HSE06 hybrid DFT run on BiLaO₃ (C2/m) finished: average nearest-neighbor distance at the 6-coordinate La site = 2.416 Å
rev-vdW-DF2 run on InLaCl₆ (C2/c) finished: average nearest-neighbor distance at the 6-coordinate La site = 2.791 Å
HSE06 hybrid DFT run on LaAlO3 (P21/m) finished: average nearest-neighbor distance at the 6-coordinate La site = 2.465 Å